Calculated properties

## double perovskite WMgBa2O6
G0W0 from r²SCAN (with r²SCAN's spin-orbit coupling added) results
calculated least direct gap by G0W0 with spin-orbit coupling: 4.81 eV
calculated excess of the least direct gap over the band gap by G0W0 with spin-orbit coupling: 0.07 eV

## tetragonal IrCaBaH5 (space group P4/nmm)
G0W0 from r²SCAN (with r²SCAN's spin-orbit coupling added) results
calculated least direct gap by G0W0 with spin-orbit coupling: 1.37 eV
calculated excess of the least direct gap over the band gap by G0W0 with spin-orbit coupling: 0.10 eV

## monoclinic PdBrCl (space group P2_1/c)
G0W0 from r²SCAN (with r²SCAN's spin-orbit coupling added) results
calculated least direct gap by G0W0 with spin-orbit coupling: 1.86 eV
calculated excess of the least direct gap over the band gap by G0W0 with spin-orbit coupling: 0.03 eV

## monoclinic In2Li2GeSe6 (space group Cc)
G0W0 from r²SCAN (with r²SCAN's spin-orbit coupling added) results
calculated least direct gap by G0W0 with spin-orbit coupling: 2.66 eV
calculated excess of the least direct gap over the band gap by G0W0 with spin-orbit coupling: 0.00 eV

## TlSr(NO2)3 (space group Cm)
G0W0 from r²SCAN (with r²SCAN's spin-orbit coupling added) results
calculated least direct gap by G0W0 with spin-orbit coupling: 6.41 eV
calculated excess of the least direct gap over the band gap by G0W0 with spin-orbit coupling: 0.04 eV

## rhombohedral Hf2LaNaO6 (space group R3)
G0W0 from r²SCAN (with r²SCAN's spin-orbit coupling added) results
calculated least direct gap by G0W0 with spin-orbit coupling: 6.47 eV
calculated excess of the least direct gap over the band gap by G0W0 with spin-orbit coupling: 0.03 eV

## tetragonal ordered Cs0.2Rb0.8F (space group P4/m)
G0W0 from r²SCAN (with r²SCAN's spin-orbit coupling added) results
calculated least direct gap by G0W0 with spin-orbit coupling: 10.28 eV
calculated excess of the least direct gap over the band gap by G0W0 with spin-orbit coupling: 0.00 eV

## rhombohedral Hf2CdSrO6 (space group R3)
G0W0 from r²SCAN (with r²SCAN's spin-orbit coupling added) results
calculated least direct gap by G0W0 with spin-orbit coupling: 4.84 eV
calculated excess of the least direct gap over the band gap by G0W0 with spin-orbit coupling: 0.07 eV

## orthorhombic Bi3LiO4Cl2 (space group Amm2)
G0W0 from r²SCAN (with r²SCAN's spin-orbit coupling added) results
calculated least direct gap by G0W0 with spin-orbit coupling: 4.07 eV
calculated excess of the least direct gap over the band gap by G0W0 with spin-orbit coupling: 0.32 eV

## cubic OsLaNaH6 (space group F-43m)
G0W0 from r²SCAN (with r²SCAN's spin-orbit coupling added) results
calculated least direct gap by G0W0 with spin-orbit coupling: 4.09 eV
calculated excess of the least direct gap over the band gap by G0W0 with spin-orbit coupling: 0.23 eV

## NaSbSe2 (space group C2/c)
G0W0 from r²SCAN (with r²SCAN's spin-orbit coupling added) results
calculated least direct gap by G0W0 with spin-orbit coupling: 1.15 eV
calculated excess of the least direct gap over the band gap by G0W0 with spin-orbit coupling: 0.03 eV

## ferroelectric NaNO2
G0W0 from r²SCAN (without spin-orbit coupling, for such light atoms) results
calculated least direct gap by G0W0 with spin-orbit coupling: 7.28 eV
calculated excess of the least direct gap over the band gap by G0W0 with spin-orbit coupling: 0.19 eV

## monoclinic LuRbCl4 (space group P2/c)
G0W0 from r²SCAN (with r²SCAN's spin-orbit coupling added) results
calculated least direct gap by G0W0 with spin-orbit coupling: 8.48 eV
calculated excess of the least direct gap over the band gap by G0W0 with spin-orbit coupling: 0.00 eV

## tetragonal MgF2·4H2O (space group I4/m)
G0W0 from r²SCAN results
calculated least direct gap by G0W0 with spin-orbit coupling: 10.01 eV
calculated excess of the least direct gap over the band gap by G0W0 with spin-orbit coupling: 0.10 eV

## orthorhombic BaSi2O5 (space group Pnma)
G0W0 from r²SCAN (with r²SCAN's spin-orbit coupling added) results
calculated least direct gap by G0W0 with spin-orbit coupling: 8.15 eV
calculated excess of the least direct gap over the band gap by G0W0 with spin-orbit coupling: 0.16 eV

## Pb2MgF6 (space group Fmm2)
G0W0 from r²SCAN (with r²SCAN's spin-orbit coupling added) results
calculated least direct gap by G0W0 with spin-orbit coupling: 7.15 eV
calculated excess of the least direct gap over the band gap by G0W0 with spin-orbit coupling: 0.01 eV